First-principles data

Cd2LuYP2O2 (P2/m) | DFT (PBEsol) | formation energy from the elements -1.74 eV/atom
Mg2SbAs3 (Cmc21) | PBEsol+D3(BJ) | formation energy from the elements -0.09 eV/atom
Cs-Pt-Bi compound Cs2PtBi2 (Cmcm) | r2SCAN meta-GGA | formation energy from the elements -0.49 eV/atom
Ba4SbO6 (R-3c) | r2SCAN meta-GGA | formation energy from the elements -2.45 eV/atom
Mo2VTe6 (C2/m) | DFT-LDA (remark: doubtful: it includes the strain energy of another functional's geometry) | formation energy from the elements -0.21 eV/atom
V2CAs2 (R-3m) | rev-vdW-DF2 | formation energy from the elements -0.42 eV/atom
Zn4TeSSe2 (Cm) | PET-OMat-S (machine-learned potential) | formation energy from the elements -0.65 eV/atom
Ga7P2Bi2Sb3 (R3m) | r2SCAN meta-GGA | formation energy from the elements -0.17 eV/atom